Calculated properties

SnAsSe3, two-dimensional structure, in-plane uniaxial ε = +4.8%, ⊥ shortest lattice translation, other dimensions kept constant
functional: HSE03
theoretical energy gap: 0.93 eV

Li2TaNbO6 (space group R-3)
functional: PBE
me*: 0.62 mₑ

CoNiO2 (space group P2/m, #10), (010) in-plane biaxial strain of -3%, no out-of-plane cell relaxation
functional: rigid-ion Morse (force field)
remark: doubtful
energy difference ΔE with respect to the unstrained lattice: 24.35 meV/atom
mean biaxial stress (tension positive): -15.02 GPa

Au2SnTe3 (space group Imm2, #44)
functional: PBEsol
mass density: 7.779 g/cm^3
average nearest-neighbour interatomic distance: 2.710 Å
unit-cell edge length a: 4.554 Å
lattice parameter b: 13.40 Å
lattice constant c: 6.265 Å
average of the 4 shortest interatomic distances from the Te site: 2.750 Å

zincite (ZnO), under uniaxial strain of +1% in the [11-20] direction
functional: PBEsol
mean transverse strain ε_trans: -0.371 %

Pb3SnTi2O9 (space group Pmm2)
functional: LDA
formation energy: -2.36 eV/atom

Fe7Ge4 (space group P-6m2, #187), (11-20) in-plane biaxial strain of -1%
functional: PBE
net spin moment: 1.17 μB per atom

white tin (Sn), (001) in-plane biaxial strain of +1%
functional: PET-MAD-S 1.6 (machine-learned potential)
remark: without LO-TO splitting
highest Γ-point phonon frequency: 109 cm⁻¹
experiment: Sn (β-Sn, I41/amd): highest zone-centre phonon = 126.6 cm⁻¹ (Γ5 mode, zero-pressure value of fit to pressure data, Raman spectroscopy)